Calculated properties

Calculations on TiZrHfGeO8 in I-4 with DFT (PBE) yield a theoretical band-gap energy of 3.20 eV.

Calculations on a neutral Ti vacancy (site 2 of 2) in PbTi4P6O24 in R-3 (35-atom cell, from the pure elements) with LAK (remark: doubtful: it includes the strain energy of another functional's geometry) yield a formation energy E_f of 18.44 eV.

Calculations on TlAg in Pm-3m with PBE+D3(BJ) yield an average volume per atom of 22.3 Å^3/atom.

With revTPSS, we obtain for Sr2ZrRuO6 (strontium zirconium ruthenium oxide) in I4/m a theoretical band-gap energy of 0.00 eV.

Calculations on sodium hexafluorocobaltate in Fm-3m with DFT (PBEsol) yield a ΔH_f of -2.30 eV/atom.

With DFT (PBE), we obtain for a neutral Si-site vacancy (site 2 of 4) in SnSi4C5 in P3m1 (supercell of 30 atoms) an average outward movement of the atoms coordinating the defect site of 0.347 Å and a displacement d_max of the most displaced host atom of 0.400 Å.

With PET-OMAD-S+D3(BJ) (machine-learned potential), we obtain for a neutral Zn antisite on the Cd site in Zn3CdS3Se in Cm (32-atom supercell, +1.6% in-plane biaxial strain, (001)-oriented in the ordered crystal's frame, pure-element reservoirs) a formation energy E_f of -0.20 eV.

Calculations on the (0001) surface of α-quartz GeO2 in P3221 (7.7 Å film) with DFT (LDA) yield a valence band maximum below the vacuum level of 8.53 eV.

Calculations on the Pt-Li-Pd compound Pt3LiPd in P2/m with PET-OMat-S (machine-learned potential) yield an average volume per atom of 14.9 Å^3/atom.

Calculations on Zn3HgTe2Se2 in Cm with DFT (r2SCAN) yield a ΔH_f of -0.53 eV/atom.

Calculations on the Pt-Cd-Al compound PtCdAl4 in R-3m with DFT (PBEsol) yield a near-Fermi-level density of states (DOS, window half-width ≈ 0.2 eV) of 0.314 states/eV per atom.

With DFT (PBEsol), we obtain for PdSeS in P21/c an average volume per atom of 20.2 Å^3/atom.